Calculated properties

the reaction COH* → OH* + C* on Co/Si-terminated CoSi2(110) / rev-vdW-DF2 (remark: this method missed its lab check; the surface itself rearranges) / barrier height from the adsorbed reactant to the transition state 1.10 eV
alpha-Si3N4 [P31c], Si-site Ca, Wyckoff 6c, CN = 4 (N), d_avg = 1.74 Å / HSE06 (remark: this charge state isn't settled) / nearest-neighbor Ca-N distance (charge state -2) 2.24 Å / displacement of Ca from the lattice site in charge state -2 2.01 Å
clean RuAl(110), Al atom (bonded to H and N, and to 2 Ru of the surface) of intact adsorbed AlH3(NMe3), adsorbate coverage of 1.00 per nm² / r2SCAN ΔSCF on r2SCAN+rVV10 geometries (remark: its lab check passed, but had no case like this; partly dissociated, with a bond stretched by over 18%) / XPS chemical shift of Al 2p3/2 from the substrate component 1.15 eV / Al 2p3/2 initial-state shift vs. the substrate line 0.76 eV / Al 2p3/2 core-level shift from the substrate line (final-state part only) 0.39 eV
electron-induced loss of a singly charged fluorine cation from gas-phase CHFClBr leaving neutral CHClBr and 2 free electrons / CCSD(T)//ωB97X-D3(BJ) / 0 K thermochemical threshold energy 21.92 eV